Calculations on the reaction O-H* + AlMeCl2 → O-AlCl2* + CH4 (first ligand exchange) on hydroxylated α-Al2O3(0001), with 15.3 bridging OH per nm² (A_cell = 1.37 nm²) with r2SCAN+rVV10 yield a newly formed Al–O bond distance in the final state of 1.77 angstrom.